Computed values

Fe₂Sb₂SeS [P1̄] by MACE-MPA-0 (machine-learned potential) => average volume per atom 17.4 Å³/atom